Calculated properties

rev-vdW-DF2//r2SCAN+rVV10 gives the reaction O-H* + O-BCl2* → (O)2BCl* + HCl (later ligand exchange; following O-H* + BCl3 → O-BCl2* + HCl; the grafted B is bonded to one O and one OH of the surface) on amorphous InGaZnO4 with 6.9 OH/nm² (A = 1.16 nm² per surface cell) (remark: not checked against measurements; one patch of a glass that a learned potential made) an energy cost of desorbing the gaseous product from the surface of 0.46 eV.
r2SCAN+rVV10 gives the reaction O-H* + SiMe2(nOct)(NMe2) → O-SiMe2(nOct)* + HNMe2 (SiMe2(nOct)(NMe2) = (dimethylamino)dimethyl(octyl)silane) on amorphous SiO2 with 4.1 OH/nm² (A = 2.90 nm² per cell) (remark: one patch of a glass that a learned potential made; the slab has a lower form) a length of the new Si-O bond in the product of 1.67 Å.
scalar-relativistic r2SCAN gives a neutral P atom interacting with a neutral Rb atom in vacuum (lowest-energy state found, μ > 0 for Rb(δ+) polarity) a dipole at 1.1 Å internuclear separation of 3.35 D, a dipole at 1.2 Å internuclear separation of 3.69 D, a dipole at 1.3 Å internuclear separation of 4.14 D, a dipole at 1.4 Å internuclear separation of 4.61 D, a dipole at 1.5 Å internuclear separation of 5.06 D and a dipole at 1.6 Å internuclear separation of 5.46 D.
r2SCAN+rVV10 predicts that Co4/Cu(111) (lowest-energy structure lying parallel to the surface) has a shortest Co-Co distance in the cluster of 2.35 Å, a shortest distance to a surface Cu atom of 2.38 Å, a cluster charge by Bader (QTAIM) partitioning of 0.45 e, a net Hirshfeld spin moment of the cluster of 8.4 μB and an energy to detach the cluster from the support with its shape held frozen (positive if bound) of 7.28 eV.
transition-state theory on optB88-vdW//r2SCAN+rVV10 gives the reaction [C4H9S]* + Ru(EtCp)2 → EtCp* + [C4H9S]Ru(EtCp) (Ru(EtCp)2 = bis(ethylcyclopentadienyl)ruthenium) at a full inhibitor layer of butanethiol (bound by BuSH + OH* → C4H9S* + H2O; 3.3 per nm²), less one molecule per cell, on amorphous HfO2 with 6.7 OH/nm² (in-plane cell area 1.19 nm², pressure of the gas 10 Pa) (remark: not checked against measurements; a lower path may exist; from a constrained structure, not a true saddle; one patch of a glass that a learned potential made; the constraint may raise the top; the true top may be higher; with estimated vibrations) a log10(k/s⁻¹) from the adsorbed state at 250 °C of -24.7.
HSE06 on r2SCAN geometries predicts that a Ga atom (bonded to 4 O; 3.67 Å from the defect) at an O vacancy holding one H (charge -1; as H on metal; the missing O was bonded to 1 In, 1 Ga and 1 Zn; nearest metals In at 2.2 Å, In at 2.6 Å, Ga at 3.3 Å, Zn at 3.6 Å and Ga at 3.8 Å) in amorphous In-Ga-Zn oxide (In:Ga:Zn = 2:1:1) (remark: such values missed their lab check; a learned potential made the glass; it may ionize in a larger cell; metals trap two of the electrons, and in HSE06 such forms are almost never as stable as charge +1; includes a lasting rearrangement of the glass) has a gallium-71 quadrupolar coupling C_Q of 19.5 MHz.
r2SCAN+rVV10//rev-vdW-DF2 gives the reaction CH3CH2CHCH2* → CH3CH2CHCH* + H* on Si-terminated PtSi(011) (axes b < a < c) (remark: the same calculation in rev-vdW-DF2 missed its lab check) a barrier height from the adsorbed reactant to the transition state of 1.68 eV and a TS energy vs. gas-phase reactant of -0.48 eV.
r2SCAN+rVV10 gives HNEtMe adsorbed on bare Ru(0001) (coverage 0.99 per nm², intact) a minimum N-Ru distance between adsorbate N and surface Ru of 2.24 Å, a largest Δr(C–N) upon adsorption of 0.031 Å and a largest Δr(C–H) upon adsorption of 0.012 Å.